DFT results

Formula	Case	Theory	Remark	¹⁷O quadrupole coupling constant (C_Q) [MHz]	Electric field gradient asymmetry parameter
amorphous InGaZnO4 with a low mass density of 5.53 g cm⁻³	O atom (bonded to 2 In and 1 Ga; to 2 In and 2 Ga without the defect; 3.15 Å from the defect) at interstitial H (charge +1; as a hydroxyl; nearest metals Zn at 2.5 Å, Ga at 2.5 Å, Zn at 2.5 Å, Ga at 2.7 Å and Zn at 3.0 Å)	DFT-r2SCAN	such values missed their lab check; a learned potential made the glass	3.81	0.44